r²SCAN predicts that an In atom (with a share of the trapped electrons; neighbours O at 2.22, 2.23 and 2.26 Å; H at 1.82 Å; nearest metal In at 2.84 Å; 1.82 Å from the defect) at an O vacancy holding one H (charge -1; as H on metal; the missing O was bonded to 4 In; nearest metals In at 1.9 Å, In at 2.0 Å, In at 2.5 Å, In at 2.7 Å and Ga at 3.6 Å) in amorphous InGaZnO4 of low density (5.53 g/cm³) (remark: not checked against measurements; a learned potential made the glass; metals trap two of the electrons, and in HSE06 such forms are almost never as stable as charge +1; includes a lasting rearrangement of the glass; without the cell's charged background, about 0.2 eV higher per unit of positive charge; with the core hole its sign may differ) has an initial-state chemical shift of the In 1s binding energy from its mean in the defect-free film of 0.34 eV and an initial-state indium 1s core-electron binding energy minus that of the same atom without the defect of -0.07 eV.